First-principles data

| compound | system | method | remark | Zn 2p core-level binding energy shift relative to the Zn average in the defect-free film [eV] |
|---|---|---|---|---|
| low-density non-crystalline InGaZnO$_{4}$ (mass density 5.24 g/cm³) | Zn atom (neighbours O at 1.86 and 1.97 Å; H at 1.57 Å; nearest metal Ga at 2.99 Å; 1.57 Å from the defect) at an O vacancy with one H 3.7 Å away (charge -1; as H on metal; the missing O was bonded to 1 In and 2 Zn; the metals nearest to the vacant site are In at 1.7 Å, Zn at 1.8 Å, Zn at 1.9 Å, Zn at 2.5 Å and Zn at 3.2 Å) | HSE06 ΔSCF on r²SCAN geometries | not checked against measurements; a learned potential made the glass; metals trap two of the electrons, and in HSE06 such forms are almost never as stable as charge +1; without the cell's charged background, about 0.2 eV higher per unit of positive charge | 0.55 |